First-principles data

[PBEsol] β-Si3N4(0001) surface terminated with 6.0 NH2 and 6.0 NH per nm², band of the antisymmetric N-H stretch of weakly hydrogen-bonded NH2 bonded to Si (4 modes per cell) at the reacting site before the step N-H* + SiMe3(NMe2) → N-SiMe2(NMe2)* + CH4, 1.5 nm² per periodic cell (remark: not checked against measurements; rough, from few k-points): integrated IR absorption intensity per cell, summed over both in-plane polarisations = 150 km/mol
[r²SCAN+rVV10] hydroxylated α-Al2O3(0001), with 15.3 bridging OH per nm², band of the C-C stretch of CH3 bonded to C (one mode per cell) at the reacting site after the step O-H* + Hf(MeCp)2Me(OMe) → O-Hf(MeCp)2(OMe)* + CH4, 1.4 nm² cell (remark: not checked against measurements; the product may have lower forms): IIR per cell (E ⊥ surface) = 0.0 km/mol
[PBEsol] Si(100)-(2×1), with one H on each dimer atom, band of the rock of CH3 bonded to Si (mixed with the antisymmetric Si-C stretch of CH3 bonded to Si; the 2nd highest in wavenumber of 3 such; 2 modes per cell) at the reacting site after the step Si-H* + SiMe3(NMe2) → Si-SiMe3* + HNMe2, 1.2 nm² cell (remark: not checked against measurements; the product may have lower forms; rough, from few k-points): integrated IR absorption intensity per cell, summed over both in-plane polarisations = 16 km/mol
[PBEsol] hydroxylated (001) surface of monoclinic HfO2 with 7.6 bridging OH groups per nm², band of the bend of OH bonded to two Hf (the 2nd highest in wavenumber of 3 such; 4 modes per cell) at the reacting site before the step O-H* + HfCl4 → O-HfCl3* + HCl, 1.1 nm² per periodic cell (remark: not checked against measurements; rough, from few k-points): integrated IR absorption intensity per cell, summed over both in-plane polarisations = 1400 km/mol
[rev-vdW-DF2] hydroxylated (-111) surface of monoclinic ZrO2 with 4.5 bridging OH groups per nm², band of the O-H stretch of OH bonded to two Zr (one mode per cell) at the reacting site before the step O-H* + SiMe3(NMe2) → O-SiMe3* + HNMe2, 1.3 nm² per periodic cell (remark: not checked against measurements): IIR per cell (E ⊥ surface) = 8.6 km/mol
[r²SCAN+rVV10] OH-terminated α-cristobalite SiO2(101) with 4.9 single Si-OH groups per nm², band of the symmetric Si-O stretch of O bonded to two Si (mixed with the motion of the slab's own bonds; skeletal bend at Si bonded to C and three O; one mode per cell) at the reacting site after the step O-H* + SiPh(OMe)3 → O-SiPh(OMe)2* + MeOH, 1.6 nm² per periodic cell (remark: not checked against measurements; the product may have lower forms; less sure, as it couples to atoms that were held): IIR per cell (E ⊥ surface) = 0.3 km/mol
[r²SCAN+rVV10] H-terminated Si0.5Ge0.5(100)-(2×1) (one H per dimer atom), band of the symmetric N-C stretch of CH3 bonded to N (mixed with the rock of CH3 bonded to N; 3 modes per cell) at the reacting site after the step Si-H* + Hf(NMe2)4 → Si-Hf(NMe2)3* + HNMe2, 1.2 nm² per periodic cell (remark: not checked against measurements; this method's intensities are noisy on Si and Ge, and weak ones by twofold or more; one random arrangement of the alloy; the product may have lower forms): IIR per cell (E ⊥ surface) = 14 km/mol
[PBEsol] Pt(111), with a quarter layer of O in fcc hollows (2×2), band of the symmetric Pt-O stretch of O bonded to three Pt (4 modes per cell), 1.1 nm² per periodic cell (remark: not checked against measurements): IIR per cell (E ⊥ surface) = 10 km/mol
[PBEsol] Ge(100)-(2×1), with one OH and one H on each dimer, and every OH on the same side of the row, band of the symmetric C-H stretch of CH3 bonded to N (6 modes per cell) at the reacting site after the step O-H* + Hf(NMe2)4 → O-Hf(NMe2)3* + HNMe2, 1.3 nm² cell (remark: not checked against measurements; the product may have lower forms): IIR per cell (E ⊥ surface) = 160 km/mol